LaY4Au5 intermetallic (P4/mmm), (110) slab, 7.5 Å thick film / GGA-PBEsol / density of states within about 0.2 eV of the Fermi level: 0.844 states/eV per atom
titanium palladium germanide TiPdGe (P63mc) / WC / density of states within about 0.2 eV of the Fermi level: 0.388 states/eV per atom
SrMg2Au (Cmcm), (110) surface, 16.4 Å film / HSE (remark: doubtful) / density of states within about 0.2 eV of the Fermi level: 0.569 states/eV per atom
calcium scandium copper germanide CaScCu2Ge2 (P-3m1), (11-20) slab, 4.2 Å thick film / r²SCAN / density of states within about 0.2 eV of the Fermi level: 0.581 states/eV per atom
WNi2 intermetallic (Immm) / WC / density of states within about 0.2 eV of the Fermi level: 0.604 states/eV per atom / mean Fermi velocity: 4.137 10⁵ m/s
Y2Pt2Bi intermetallic (P4/mbm) / HSE03+SOC (remark: doubtful) / density of states within about 0.2 eV of the Fermi level: 0.382 states/eV per atom
iridium boride IrB3 (P-6m2), (11-20) slab, 5.8 Å thick film / GGA-PBEsol (remark: doubtful) / density of states within about 0.2 eV of the Fermi level: 0.391 states/eV per atom
strontium copper germanide Sr3Cu2Ge3 (Cmcm), (110) slab, 7.9 Å thick film / vdW-DF3-opt1 / density of states within about 0.2 eV of the Fermi level: 0.788 states/eV per atom